Mn2CuAs2O8 in P-1
functional: HSE
calculated band gap: 2.41 eV

Al4Co2PtRu in R-3m, (11-20) slab, 4.1 Å thick
functional: GGA-PBEsol
E_surf: 2.26 J m-2

TiMo3S6Te2 in P1, neutral Mo vacancy (site 3 of 3), 24-atom cell, from the pure elements
functional: rVV10
remark: doubtful: it relaxed to a cell whose proportions differ from the given one's by over 8%
ΔE_f: 5.45 eV

Au5Ta in P-62m, (10-10) slab, 4.3 Å thick
functional: EAM (force field)
E_surf: 0.99 J m-2

CuRh2Zr in Fm-3m, point defect V_Cu⁰, 32-atom supercell, referenced to the pure elements
functional: r²SCAN
ΔE_f: 1.46 eV

TlCdCrCl6 in P312, (11-20) surface, 6.5 Å film
functional: r2SCAN+rVV10
maximum site-projected spin moment: 2.720 μ_B

AlCoTiV in F-43m, (110) slab, 6.3 Å thick
functional: r2SCAN+rVV10
remark: doubtful
net magnetization: 0.75 μB/atom

Ag2LaLiP2, (10-10) film, roughly 15 angstroms thick, using the ordered phase's crystallographic axes, outermost silver atoms replaced by gold
functional: HSE
calculated band gap: 0.59 eV

Cs2NiP2S6 in P2_1/c, point defect Rb_Cs, 1 out of 8
functional: r²SCAN
unit cell dimension a: 5.952 Å
lattice constant b: 12.81 Å
c-axis lattice parameter: 9.445 Å
average bond length at the dopant site (17 nearest neighbors): 3.913 Å
per-atom volume change ΔV/V_0: -0.851 %

Co2Si3V in R3m, point defect Fe_Co (next to 5 Si and 3 V), 1 out of 8
functional: GGA-PBEsol
density of electronic states g(E) within roughly 0.4 eV on either side of the Fermi level: 0.578 states/eV per atom

KLiS in P6_3/mmc, (11-20) slab, 4.2 Å thick
functional: r²SCAN
ionization potential (IP): 3.72 eV

In3GaAl3N7 in Cm
functional: HSE
calculated widest DOS gap near the Fermi level E_F: 2.115 eV
calculated E_gap (HOMO-LUMO): 2.115 eV

Ba2In4IrPd in Amm2, (010) slab, 11.3 Å thick
functional: PET-OMat-S (machine-learned potential)
E_surf: 0.70 J m-2

Ge2Sb4S3Te5 in Cm, Br substituting for S (site 1 of 3), 1 in 9
functional: r²SCAN
remark: doubtful: it includes the strain energy of another functional's geometry
ΔE_sub: 0.22 eV

C4Mo2NbTa in Cm
functional: r2SCAN+SOC
remark: doubtful: it includes the strain energy of another functional's geometry
Ta3NbC4–NbMo3C4 mixing energy (Fmm2 endmembers as reference): -0.733 meV/atom

ZrGeO4 (zirconium germanate) in I4_1/a, point defect W_Zr, 1 out of 4
functional: r²SCAN
remark: doubtful: the run may have ended in a false, metastable or unconverged electronic or spin state
total spin magnetic moment of the cell: 2 μ_B
maximum site-projected spin moment: 1.211 μ_B